DFT results

Task: estimate the r2SCAN+U result for double perovskite Dy2NiMnO6 (temp. 600 K).
Answer: lattice thermal conductivity 3.6 W/(m K), isotopically pure lattice thermal conductivity 3.6 W/(m K), lattice thermal conductivity in 100 nm grains 2.7 W/(m K), lattice thermal diffusivity 1.0 mm²/s, isochoric heat capacity 3.57 MJ/(m³ K) and heat capacity weighted anharmonic linewidth percent of frequency 3.7

Q: What does r2SCAN give for CaAlSiN3 (P2_1) (remark: signs depend on the cell's orientation)?
A: The ions' part of the Pockels coefficient (r22) is 0.45 pm/V, the ions' part of the Pockels coefficient (r12) is 0.63 pm/V, the ions' part of the Pockels coefficient (r61) is 0.50 pm/V, the ions' part of the Pockels coefficient (r52) is 0.05 pm/V, the ions' part of the Pockels coefficient (r41) is 0.05 pm/V and the ions' part of the Pockels coefficient (r43) is 0.10 pm/V.

Q: What does r2SCAN+U give for monoclinic perovskite BiMnO3 (C2/c) (temp. 300 K)?
A: The lattice thermal conductivity (a) is 2.5 W/(m K), the lattice thermal conductivity (b) is 2.3 W/(m K) and the lattice thermal conductivity (c) is 2.2 W/(m K).

Q: What does HSE06 with spin–orbit coupling give for n-type conduction in gamma-ZnCl2?
A: The Seebeck coefficient at 900 K (doping 1e+18 per cm³) is -513 μV/K, the Seebeck coefficient at 900 K (doping 1e+19 per cm³) is -317 μV/K and the Seebeck coefficient at 900 K (doping 1e+20 per cm³) is -140 μV/K.